DFT results

| formula | space group | system | functional | remark | surface formation energy [J m⁻²] |
|---|---|---|---|---|---|
| (11-1)-oriented triclinic AgOF surface | P-1 | - | DFT (r2SCAN) | - | 0.2 |
| Nb2V5BeSiB4 | P4/mcc | (111) surface | DFT (r2SCAN) | - | 3.3 |
| (0001)-oriented chromium germanium carbide MAX phase surface | - | - | DFT (r2SCAN) | - | 1.8 |
| (111)-oriented cubic ScAuSi surface | F-43m | - | DFT (r2SCAN) | may be polar | 1.5 |
| (31-2)-oriented monoclinic Y$_{2}$VMnC$_{3}$ surface | C2/m | - | DFT (r2SCAN) | - | 1.4 |
| (10-1)-oriented monoclinic K$_{6}$PbMgSc$_{4}$S$_{12}$ surface | P2/m | - | DFT (r2SCAN) | may be polar | 0.4 |
| (001)-oriented monoclinic B$_{14}$Se$_{5}$ surface | Cm | - | r2SCAN+rVV10 | may be polar | 0.8 |
| NaMnVO4 | Pnma | (210) surface | r2SCAN+U+rVV10 | - | 0.8 |
| (010)-oriented orthorhombic Mn$_{5}$SiO$_{12}$ surface | Cmmm | - | r2SCAN+U | - | 1.2 |
| (0001)-oriented trigonal Fe$_{2}$Co$_{3}$Ge surface | P-3m1 | - | DFT (r2SCAN) | - | 2.2 |
| (10-11)-oriented alpha-manganese telluride surface | P6$_{3}$/mmc | - | r2SCAN+rVV10 | - | 0.7 |
| (010)-oriented orthorhombic FrNdCdPo$_{3}$ surface | Cmcm | - | r2SCAN+rVV10 | - | 0.4 |